First-principles data

r2SCAN+rVV10 predicts that scandium monochloride (ScCl) (space group R-3m) has a width of the clear window above the lowest plasmon of 0.32 eV, a width of the hyperbolic range of photon energy of 0.18 eV, a chroma C* of 10, a lightness L* of 65, a redness a* of -6 and a yellowness b* of 8.
strained cells' stresses (r2SCAN+rVV10) gives cinnabar HgTe (space group P3121) (temperature: 300, carriers: electrons, doping: 19) a longitudinal modulus, as AMSET was given it of 45 GPa.
r2SCAN predicts that AuCTa2 (space group P6_3/mmc) has a formation energy of -0.49 eV/atom.
r2SCAN+rVV10 gives CdSnSBr2 (space group Cmcm) a density of 5.19 g/cm³, an energy above competing phases of -5 meV/atom and a cohesive energy of 3.01 eV/atom. Experimentally, CdSnSBr2 (orthorhombic) has a density of 5.227 g/cm³ (calculated from X-ray cell).